First-principles data

Within r²SCAN, Ti₂MoGe₆ (space group C222) (cell parameters taken from V₂MoGe₆) is found to have an average DOS within approximately ±0.2 eV of the Fermi level of 0.289 states/eV per atom, a G_Hill of 131.0 GPa, a Young's modulus E in the Hill approximation of 316.3 GPa, a ν_VRH of 0.207, a longitudinal wave velocity of the polycrystalline aggregate of 6.699 km s⁻¹ and a shear sound speed (polycrystalline) of 4.072 km s⁻¹.
Within BEEF-vdW, Mn₄FePd₃ (space group Pmmm) (cell parameters taken from Mn₄FeNi₃) is found to have a magnetic moment per atom of 2.00 Bohr magnetons per atom.
Within SevenNet-l3i5 (machine-learned potential), TiIn₇ (space group Fm-3m) (remark: without LO-TO splitting) is found to have a highest-frequency Γ mode without LO–TO splitting of 104 cm-1.
Within r²SCAN, LaPtAlO6 (space group P312) (-2% biaxial strain in the (10-10) plane) is found to have a cell volume per atom of 12.6 Å³ per atom.
Within MACE-MPA-0 (machine-learned potential), Zn₇Se₆Te (space group R3m) is found to have a B0 of 54 GPa.
VFeCoGa (space group F-43m) (+0.8% uniaxial deformation along [001]) was studied in PBEsol, where its crystallographic density Dx equals 8.599 g cm⁻³, its mean nearest-neighbour (NN) spacing equals 2.453 Å, its distance from vanadium to the closest atom in its first coordination shell equals 2.453 Å, its longest V–X distance (X = first-shell neighbor) equals 2.453 Å and its ⟨ε⊥⟩ equals -0.359 %.
CsKH₂I₄ (space group I422) was studied in PBEsol (remark: without LO-TO splitting), where its highest-frequency Γ mode without LO–TO splitting equals 903 cm-1.
Within LDA, SnSc₂Se₂Te₂ (space group C2) (C2 site ordering) (remark: doubtful: it includes the strain energy of another functional's geometry) is found to have a relative energy vs. Imm2 ordering of -9.991 meV atom⁻¹.